Simulation summary

When the gas-phase dissociative electron attachment e⁻ + AlMe(NMe2)2 → Al(NMe2)2⁻ + CH3 is calculated with CCSD(T)//ωB97X-D3(BJ) (remark: not checked against measurements), the thermodynamic threshold energy at 0 K is 2.38 eV.
When the gas-phase dissociative electron attachment e⁻ + YCl2(OtBu) → YCl2⁻ + OtBu is calculated with B2GP-PLYP-D3(BJ)//ωB97X-D3(BJ) (remark: not checked against measurements), the thermodynamic threshold energy at 0 K is 3.68 eV.
When the gas-phase dissociative ionization e⁻ + AlMe2(SMe) → AlMe2 + SMe⁺ (rearranged) + 2 e⁻ is calculated with B2GP-PLYP-D3(BJ)//ωB97X-D3(BJ) (remark: not checked against measurements), the thermodynamic threshold energy at 0 K is 11.81 eV.
When the gas-phase dissociative ionization e⁻ + MnCp(C2Me2)(CO) → MnCp(C2Me2)⁺ + CO + 2 e⁻ (C2Me2: 2-butyne) is calculated with ωB97M-V//ωB97X-D3(BJ) (remark: not checked against measurements; a ground state's spin is unsure), the thermodynamic threshold energy at 0 K is 6.21 eV.
We ran ωB97M-V//ωB97X-D3(BJ) on the gas-phase dissociative electron attachment e⁻ + Te(NH2)(OtBu) → Te(OtBu) + NH2⁻ (remark: not checked against measurements) and found that its thermodynamic threshold energy at 0 K is 1.72 eV.
When the gas-phase dissociative electron attachment e⁻ + Hf(vinyl)(NMe2)3 → Hf(vinyl)(NMe2)2 + NMe2⁻ is calculated with PBE0-D3(BJ)//ωB97X-D3(BJ) (remark: not checked against measurements), the thermodynamic threshold energy at 0 K is 3.62 eV.
We ran PBE0-D3(BJ)//ωB97X-D3(BJ) on the gas-phase dissociative electron attachment e⁻ + MgCp(vinyl) → Mg(vinyl) + Cp⁻ (remark: not checked against measurements) and found that its thermodynamic threshold energy at 0 K is 1.76 eV.
We ran ωB97M-V//ωB97X-D3(BJ) on the gas-phase dissociative electron attachment e⁻ + Te(NHMe)(NEtMe) → Te(NEtMe) + NHMe⁻ (remark: not checked against measurements) and found that its thermodynamic threshold energy at 0 K is 1.59 eV.
We ran B2GP-PLYP-D3(BJ)//ωB97X-D3(BJ) on the gas-phase dissociative ionization e⁻ + ZrCl(NMe2) → ZrCl + NMe2⁺ (rearranged) + 2 e⁻ (remark: not checked against measurements; a ground state's spin is unsure) and found that its thermodynamic threshold energy at 0 K is 9.92 eV.
We ran CCSD(T)//ωB97X-D3(BJ) on dissociative electron attachment to gas-phase HfCl4(OH2) producing HfCl4⁻ and H2O (remark: not checked against measurements) and found that its thermodynamic threshold energy at 0 K is -0.51 eV.
We ran CCSD(T)//ωB97X-D3(BJ) on the gas-phase dissociative electron attachment e⁻ + Ni(MeCp)(OH) → Ni(OH)⁻ + MeCp (remark: not checked against measurements; a ground state's spin is unsure) and found that its thermodynamic threshold energy at 0 K is 2.81 eV.
We ran ωB97M-V//ωB97X-D3(BJ) on the CF3⁺ + Co(CO)3 + 2e⁻ fragmentation channel of gas-phase Co(CF3)(CO)3 under electron impact (remark: not checked against measurements; the double hybrid and the other functionals disagree; a ground state's spin is unsure) and found that its thermodynamic threshold energy at 0 K is 10.99 eV.
We ran PBE0-D3(BJ)//ωB97X-D3(BJ) on the gas-phase ion-pair formation e⁻ + AsMe2(tBu) → AsMe2⁻ + tBu⁺ + e⁻ (remark: not checked against measurements) and found that its thermodynamic threshold energy at 0 K is 8.47 eV.
When the gas-phase dissociative electron attachment e⁻ + TeCl(NHtBu) → TeCl⁻ + NHtBu is calculated with CCSD(T)//ωB97X-D3(BJ) (remark: not checked against measurements), the thermodynamic threshold energy at 0 K is -0.03 eV.
We ran ωB97M-V//ωB97X-D3(BJ) on the gas-phase dissociative electron attachment e⁻ + TeH(hmds) → Te(hmds) + H⁻ (hmds: bis(trimethylsilyl)amido) (remark: not checked against measurements) and found that its thermodynamic threshold energy at 0 K is 1.79 eV.
When the gas-phase dissociative electron attachment e⁻ + TeMe(NHtBu) → Te(NHtBu) + CH3⁻ is calculated with CCSD(T)//ωB97X-D3(BJ) (remark: not checked against measurements), the thermodynamic threshold energy at 0 K is 2.10 eV.